DFT results

HISS predicts that a (010) slab of barium cobalt nitride Ba2CoN2 [C2/m] (5.6 Å thin film) has a largest local spin magnetic moment μ_spin of 2.001 μ_B.